Simulation summary

| Formula | Symmetry | Case | Method | Remark | Result |
|---|---|---|---|---|---|
| clean (110) surface of tungsten | - | reaction AlMe2(OiPr) → AlC4H10O* + CH3* (AlMe2(OiPr) = isopropoxodimethylaluminium) at a full inhibitor layer of (dimethylamino)trimethylsilane (bound by SiMe3(NMe2) → SiC5H14N* + ½ H2; 2.0 per nm²), less one molecule per cell,, 1.48 nm² cell, gas at 10 Pa | transition-state theory on rev-vdW-DF2//r2SCAN+rVV10 | not checked against measurements; from a constrained structure, not a true saddle; the product can fall back, so it assumes a further step that takes 1 s; with estimated vibrations | log10 of the site-normalized net reaction rate in s⁻¹ at 150 °C, with competing channels neglected 0.9; log10 of the site-normalized net reaction rate in s⁻¹ at 250 °C, with competing channels neglected 0.7; log10 of the site-normalized net reaction rate in s⁻¹ at 350 °C, with competing channels neglected 0.6 |
| amorphous InGaZnO4 of low density (5.24 g/cm³) | - | O atom (bonded to 1 Ga and 2 Zn at 1.77 to 1.95 Å), defect-free, quenched sample 7 | LAK on r2SCAN geometries | such values missed their lab check; a learned potential made the glass | ¹⁷O NMR quadrupolar coupling parameter C_Q 4.20 MHz |
| amorphous oxide with a metal composition of In:Ga:Zn = 1:4:1 | - | Ga atom (bonded to 4 O; 3.21 Å from the defect) at an O vacancy holding two H (charge 0; as two H on metals; the missing O was bonded to 1 In and 2 Ga; nearest metals Ga at 2.1 Å, Ga at 2.4 Å, In at 2.5 Å, Ga at 2.9 Å and Ga at 3.3 Å) | LAK on r2SCAN geometries | such values missed their lab check; a learned potential made the glass | ⁷¹Ga C_Q 16.8 MHz |
| a-SiO<sub>2</sub> slab with 4.1 surface OH per nm² | - | reaction O-H* + SiH3Cl → O-SiH3* + HCl, 1.45 nm² cell, gas at 10 Pa | transition-state theory on ωB97M-V//r2SCAN+rVV10 | r2SCAN+rVV10 missed its lab check on sticking probabilities; one patch of a glass that a learned potential made; the adsorbed and transition states count from slightly different forms of the surface; the reference surface relaxed to a lower form; the slab has a lower form | log10 of the site-normalized net reaction rate in s⁻¹ at 150 °C, with competing channels neglected -6.1; log10 of the site-normalized net reaction rate in s⁻¹ at 250 °C, with competing channels neglected -4.9; log10 of the site-normalized net reaction rate in s⁻¹ at 350 °C, with competing channels neglected -4.0; log10 of the site-normalized net reaction rate in s⁻¹ at 450 °C, with competing channels neglected -3.4 |
| HF on the (111) surface of molybdenum | - | - | RPBE//rev-vdW-DF2 | the same calculation in rev-vdW-DF2 missed its lab check on binding energies | harmonic-oscillator adsorption free energy at 10 Pa, 200 °C 0.71 eV; harmonic-oscillator adsorption free energy at 10 Pa, 300 °C 0.92 eV; harmonic-oscillator adsorption free energy at 10 Pa, 400 °C 1.12 eV |
| cyclo[CCH<sub>2</sub>CH<sub>2</sub>CH(O)CHCH<sub>2</sub>CH<sub>2</sub>CH] surface species on ruthenium (0001) | - | - | RPBE//rev-vdW-DF2 | the same calculation in rev-vdW-DF2 missed its lab check | formation energy relative to H<sub>2</sub>O(g), CH<sub>4</sub>(g) and H<sub>2</sub>(g) 10.00 eV |
| single Ir atom on free-standing monolayer 1H-WS<sub>2</sub> with one S of the top layer substituted by O | - | - | rev-vdW-DF2 on r2SCAN+rVV10 geometries | not checked against measurements | penetration barrier from above, relative to the landing site 3.12 eV; through-sheet diffusion barrier from below, starting at the landing site 3.61 eV |
| gas-phase reaction SeH(NCO) → Se + HNCO | - | - | PBE0-D3(BJ) | not checked against measurements | enthalpy of reaction at 298 K 101.7 kJ/mol; reaction entropy change at 298 K, 1 bar 111 J/(mol K) |
| otherwise H-covered Si(110) | - | band of the bend of SiH bonded to three Si (4 modes per cell) at the reacting site before the step Si2H6(g) → SiH3* + SiH3* (at two bonded surface atoms (bare Ge and bare Ge)), 1.3 nm² cell | GGA-PBEsol | not checked against measurements; rough, from few k-points | in-plane IR intensity per cell (x + y) 1100 km/mol |
| gaseous WF4(NH2)⁺ | - | singlet, cation of: amidotetrafluorotungsten | ωB97X-D3(BJ) | - | central atom–ligand distance d(W–F) 1.810 Å; W–N distance 1.864 Å; F-W-F bond angle (min.) 91 °; θ<sub>max</sub>(F–W–F) 174 °; minimum bond angle θ(F–W–N) 87 °; maximum bond angle θ(F-W-N) 117 ° |
| gaseous GeCl2(OtBu) | - | name: (tert-butoxo)dichlorogermanium | ωB97X-D3(BJ) | - | Ge Hirshfeld charge 0.41 e; least positive Hirshfeld partial charge among the chlorine atoms -0.15 e; maximum Hirshfeld atomic charge q<sub>max</sub>(Cl) -0.14 e; Hirshfeld charge q(OtBu) -0.11 e; Hirshfeld N<sub>α</sub> − N<sub>β</sub> for the Ge atom 0.57; minimum stockholder (Hirshfeld) spin population at an individual Cl atom 0.13 |
| zinc-blende SiGe | F-43m | migration of the C interstitial, an ordered alloy, path: the lowest for long-range travel, charge 0 | r²SCAN | not checked against measurements | E<sub>m</sub>(ΔV/V<sub>0</sub> = -1.5%, hydrostatic strain) 0.871 eV; E<sub>m</sub>(ΔV/V<sub>0</sub> = +1.5%, hydrostatic strain) 0.918 eV; migration energy at -2% biaxial strain in the (001) plane for the most favorable orientation 1.005 eV; migration energy at +2% biaxial strain in the (001) plane for the most favorable orientation 0.931 eV; lowest migration barrier over all orientations with uniaxial stress along [110] giving -1% strain 0.930 eV; lowest migration barrier over all orientations with uniaxial stress along [110] giving +1% strain 0.878 eV |